First-principles data

Zn<sub>6</sub>NbSc<sub>2</sub> (P6/mmm, no. 191) by r²SCAN → plasma frequency 3.98 eV, root mean square (RMS) electron velocity on the Fermi surface 4.40 ×10⁵ m/s, ρ·λ 14.2 ×10⁻¹⁶ Ω m², smallest principal plasma frequency 3.39 eV, max. plasma freq. 4.96 eV, ρ × λ (best axis) 8.27 ×10⁻¹⁶ Ω m²
Mn<sub>3</sub>Ti<sub>3</sub>GeSi<sub>2</sub> (P-62m, no. 189) by r²SCAN → plasma frequency 2.27 eV, root mean square (RMS) electron velocity on the Fermi surface 2.71 ×10⁵ m/s, ρ·λ 28.9 ×10⁻¹⁶ Ω m², smallest principal plasma frequency 1.59 eV, max. plasma freq. 3.24 eV, ρ × λ (best axis) 15.7 ×10⁻¹⁶ Ω m²
PbBa (Cmcm, no. 63) by r²SCAN → plasma frequency 2.14 eV, root mean square (RMS) electron velocity on the Fermi surface 5.19 ×10⁵ m/s, ρ·λ 61.1 ×10⁻¹⁶ Ω m², smallest principal plasma frequency 1.06 eV, max. plasma freq. 2.77 eV, ρ × λ (best axis) 39.4 ×10⁻¹⁶ Ω m²
SnInCu<sub>2</sub> (Pmm2, no. 25) by r²SCAN → plasma frequency 6.04 eV, root mean square (RMS) electron velocity on the Fermi surface 8.50 ×10⁵ m/s, ρ·λ 12.5 ×10⁻¹⁶ Ω m², smallest principal plasma frequency 5.64 eV, max. plasma freq. 6.26 eV, ρ × λ (best axis) 12.0 ×10⁻¹⁶ Ω m²
Au<sub>2</sub>Ca<sub>5</sub>Sb<sub>5</sub> (C2/m, no. 12) by r2SCAN+rVV10 → plasma frequency 2.40 eV, root mean square (RMS) electron velocity on the Fermi surface 4.42 ×10⁵ m/s, ρ·λ 41.9 ×10⁻¹⁶ Ω m², smallest principal plasma frequency 1.59 eV, max. plasma freq. 3.34 eV, ρ × λ (best axis) 21.9 ×10⁻¹⁶ Ω m²
MgPd6In5 (Cmmm) by r²SCAN → plasma frequency 7.06 eV, root mean square (RMS) electron velocity on the Fermi surface 10.2 ×10⁵ m/s, ρ·λ 10.3 ×10⁻¹⁶ Ω m², smallest principal plasma frequency 6.98 eV, max. plasma freq. 7.15 eV, ρ × λ (best axis) 9.99 ×10⁻¹⁶ Ω m²
AuMg<sub>3</sub>Ca<sub>4</sub> (P4/mmm, no. 123) by r²SCAN → plasma frequency 4.97 eV, root mean square (RMS) electron velocity on the Fermi surface 6.10 ×10⁵ m/s, ρ·λ 13.7 ×10⁻¹⁶ Ω m², smallest principal plasma frequency 4.79 eV, max. plasma freq. 5.05 eV, ρ × λ (best axis) 13.0 ×10⁻¹⁶ Ω m²
Pd8AlSb2 (C2/m) by r²SCAN → plasma frequency 4.38 eV, root mean square (RMS) electron velocity on the Fermi surface 5.92 ×10⁵ m/s, ρ·λ 16.0 ×10⁻¹⁶ Ω m², smallest principal plasma frequency 3.55 eV, max. plasma freq. 5.05 eV, ρ × λ (best axis) 13.4 ×10⁻¹⁶ Ω m²
Zn<sub>17</sub>MgSc (R3m, no. 160) by r²SCAN → plasma frequency 4.23 eV, root mean square (RMS) electron velocity on the Fermi surface 6.71 ×10⁵ m/s, ρ·λ 19.4 ×10⁻¹⁶ Ω m², smallest principal plasma frequency 4.23 eV, max. plasma freq. 4.24 eV, ρ × λ (best axis) 19.4 ×10⁻¹⁶ Ω m²
AgNiMg<sub>2</sub> (P4/mmm, no. 123) by r²SCAN → plasma frequency 6.45 eV, root mean square (RMS) electron velocity on the Fermi surface 8.66 ×10⁵ m/s, ρ·λ 11.0 ×10⁻¹⁶ Ω m², smallest principal plasma frequency 6.35 eV, max. plasma freq. 6.64 eV, ρ × λ (best axis) 11.0 ×10⁻¹⁶ Ω m²
PdNiSi (P-62m, no. 189) by r²SCAN → plasma frequency 3.73 eV, root mean square (RMS) electron velocity on the Fermi surface 5.35 ×10⁵ m/s, ρ·λ 19.4 ×10⁻¹⁶ Ω m², smallest principal plasma frequency 3.58 eV, max. plasma freq. 4.01 eV, ρ × λ (best axis) 16.0 ×10⁻¹⁶ Ω m²
GaAg<sub>4</sub>Ca (F-43m, no. 216) by r²SCAN → plasma frequency 5.48 eV, root mean square (RMS) electron velocity on the Fermi surface 7.21 ×10⁵ m/s, ρ·λ 12.7 ×10⁻¹⁶ Ω m²
InZn<sub>3</sub>La (Cmme, no. 67) by r²SCAN → plasma frequency 4.68 eV, root mean square (RMS) electron velocity on the Fermi surface 6.65 ×10⁵ m/s, ρ·λ 15.9 ×10⁻¹⁶ Ω m², smallest principal plasma frequency 4.53 eV, max. plasma freq. 4.81 eV, ρ × λ (best axis) 14.5 ×10⁻¹⁶ Ω m²
GaIrNiTa (I-4m2, no. 119) by r²SCAN → plasma frequency 1.48 eV, root mean square (RMS) electron velocity on the Fermi surface 3.30 ×10⁵ m/s, ρ·λ 83.0 ×10⁻¹⁶ Ω m², smallest principal plasma frequency 1.10 eV, max. plasma freq. 2.04 eV, ρ × λ (best axis) 49.9 ×10⁻¹⁶ Ω m²
TaCrP (Pnma) by r²SCAN → plasma frequency 2.37 eV, root mean square (RMS) electron velocity on the Fermi surface 2.78 ×10⁵ m/s, ρ·λ 27.1 ×10⁻¹⁶ Ω m², smallest principal plasma frequency 2.26 eV, max. plasma freq. 2.42 eV, ρ × λ (best axis) 24.8 ×10⁻¹⁶ Ω m²
Sc2Zr (C2/c) by r²SCAN → plasma frequency 1.76 eV, root mean square (RMS) electron velocity on the Fermi surface 1.67 ×10⁵ m/s, ρ·λ 29.8 ×10⁻¹⁶ Ω m², smallest principal plasma frequency 1.62 eV, max. plasma freq. 1.97 eV, ρ × λ (best axis) 24.2 ×10⁻¹⁶ Ω m²
RhW<sub>5</sub>Ta<sub>6</sub> (Immm, no. 71) by r²SCAN → plasma frequency 5.21 eV, root mean square (RMS) electron velocity on the Fermi surface 6.20 ×10⁵ m/s, ρ·λ 11.9 ×10⁻¹⁶ Ω m², smallest principal plasma frequency 4.83 eV, max. plasma freq. 5.58 eV, ρ × λ (best axis) 10.7 ×10⁻¹⁶ Ω m²
La3Ru2Al3 (C2/m) by r²SCAN → plasma frequency 3.00 eV, root mean square (RMS) electron velocity on the Fermi surface 4.04 ×10⁵ m/s, ρ·λ 23.0 ×10⁻¹⁶ Ω m², smallest principal plasma frequency 2.33 eV, max. plasma freq. 3.41 eV, ρ × λ (best axis) 18.5 ×10⁻¹⁶ Ω m²
La2MnNi3Sb4 (P-4m2) by r²SCAN → plasma frequency 2.29 eV, root mean square (RMS) electron velocity on the Fermi surface 3.44 ×10⁵ m/s, ρ·λ 38.0 ×10⁻¹⁶ Ω m², smallest principal plasma frequency 1.60 eV, max. plasma freq. 2.57 eV, ρ × λ (best axis) 32.7 ×10⁻¹⁶ Ω m²
ordered In<sub>0.3</sub>Ga<sub>0.7</sub> (C2/m, no. 12) by r²SCAN → plasma frequency 7.24 eV, root mean square (RMS) electron velocity on the Fermi surface 10.4 ×10⁵ m/s, ρ·λ 10.6 ×10⁻¹⁶ Ω m², smallest principal plasma frequency 6.21 eV, max. plasma freq. 8.15 eV, ρ × λ (best axis) 8.75 ×10⁻¹⁶ Ω m²
Pt<sub>9</sub>PdY<sub>2</sub> (P4/mmm, no. 123) by r²SCAN → plasma frequency 3.76 eV, root mean square (RMS) electron velocity on the Fermi surface 2.91 ×10⁵ m/s, ρ·λ 11.9 ×10⁻¹⁶ Ω m², smallest principal plasma frequency 2.35 eV, max. plasma freq. 4.30 eV, ρ × λ (best axis) 9.66 ×10⁻¹⁶ Ω m²
Ga<sub>6</sub>Au<sub>3</sub>Y<sub>2</sub> (P-62m, no. 189) by r²SCAN → plasma frequency 3.77 eV, root mean square (RMS) electron velocity on the Fermi surface 5.42 ×10⁵ m/s, ρ·λ 20.8 ×10⁻¹⁶ Ω m², smallest principal plasma frequency 3.25 eV, max. plasma freq. 4.65 eV, ρ × λ (best axis) 12.3 ×10⁻¹⁶ Ω m²
Nb<sub>3</sub>Bi<sub>2</sub>S<sub>6</sub> (P6<sub>3</sub>/mcm, no. 193) by r²SCAN → plasma frequency 2.53 eV, root mean square (RMS) electron velocity on the Fermi surface 4.07 ×10⁵ m/s, ρ·λ 33.7 ×10⁻¹⁶ Ω m², smallest principal plasma frequency 2.43 eV, max. plasma freq. 2.58 eV, ρ × λ (best axis) 28.6 ×10⁻¹⁶ Ω m²
Zr<sub>4</sub>PN<sub>2</sub> (Cmcm, no. 63) by r²SCAN → plasma frequency 3.24 eV, root mean square (RMS) electron velocity on the Fermi surface 3.97 ×10⁵ m/s, ρ·λ 20.0 ×10⁻¹⁶ Ω m², smallest principal plasma frequency 2.63 eV, max. plasma freq. 3.97 eV, ρ × λ (best axis) 13.2 ×10⁻¹⁶ Ω m²
Nb<sub>2</sub>Ta<sub>2</sub>SrO<sub>6</sub> (P4/mmm, no. 123) by r²SCAN → plasma frequency 3.30 eV, root mean square (RMS) electron velocity on the Fermi surface 5.53 ×10⁵ m/s, ρ·λ 25.7 ×10⁻¹⁶ Ω m², smallest principal plasma frequency 3.06 eV, max. plasma freq. 3.42 eV, ρ × λ (best axis) 25.4 ×10⁻¹⁶ Ω m²
Al<sub>2</sub>Y<sub>2</sub>Ge (Cmcm, no. 63) by r²SCAN → plasma frequency 3.20 eV, root mean square (RMS) electron velocity on the Fermi surface 4.14 ×10⁵ m/s, ρ·λ 21.4 ×10⁻¹⁶ Ω m², smallest principal plasma frequency 2.03 eV, max. plasma freq. 4.45 eV, ρ × λ (best axis) 11.6 ×10⁻¹⁶ Ω m²
FeRhPt2 (P4/mmm) by r²SCAN → plasma frequency 5.76 eV, root mean square (RMS) electron velocity on the Fermi surface 5.33 ×10⁵ m/s, ρ·λ 8.66 ×10⁻¹⁶ Ω m², smallest principal plasma frequency 5.60 eV, max. plasma freq. 5.84 eV, ρ × λ (best axis) 8.51 ×10⁻¹⁶ Ω m²
Rh<sub>2</sub>TaHf<sub>3</sub> (P4/mmm, no. 123) by r²SCAN → plasma frequency 4.80 eV, root mean square (RMS) electron velocity on the Fermi surface 5.29 ×10⁵ m/s, ρ·λ 11.5 ×10⁻¹⁶ Ω m², smallest principal plasma frequency 2.40 eV, max. plasma freq. 5.63 eV, ρ × λ (best axis) 8.45 ×10⁻¹⁶ Ω m²
Zn<sub>4</sub>PdCa<sub>5</sub> (P4/mmm, no. 123) by r²SCAN → plasma frequency 5.17 eV, root mean square (RMS) electron velocity on the Fermi surface 6.82 ×10⁵ m/s, ρ·λ 13.6 ×10⁻¹⁶ Ω m², smallest principal plasma frequency 4.61 eV, max. plasma freq. 5.43 eV, ρ × λ (best axis) 12.7 ×10⁻¹⁶ Ω m²
Nb<sub>2</sub>TeSe<sub>8</sub> (I422, no. 97) by r2SCAN+rVV10 → plasma frequency 1.00 eV, root mean square (RMS) electron velocity on the Fermi surface 3.33 ×10⁵ m/s, ρ·λ 187 ×10⁻¹⁶ Ω m², smallest principal plasma frequency 0.38 eV, max. plasma freq. 1.64 eV, ρ × λ (best axis) 71.6 ×10⁻¹⁶ Ω m²
Al<sub>3</sub>La<sub>4</sub>Si (Pmm2, no. 25) by r²SCAN → plasma frequency 2.01 eV, root mean square (RMS) electron velocity on the Fermi surface 2.56 ×10⁵ m/s, ρ·λ 34.3 ×10⁻¹⁶ Ω m², smallest principal plasma frequency 0.77 eV, max. plasma freq. 3.05 eV, ρ × λ (best axis) 15.7 ×10⁻¹⁶ Ω m²
CoMgY<sub>2</sub> (P4/mmm, no. 123) by r²SCAN → plasma frequency 3.34 eV, root mean square (RMS) electron velocity on the Fermi surface 5.41 ×10⁵ m/s, ρ·λ 25.8 ×10⁻¹⁶ Ω m², smallest principal plasma frequency 2.64 eV, max. plasma freq. 3.64 eV, ρ × λ (best axis) 21.5 ×10⁻¹⁶ Ω m²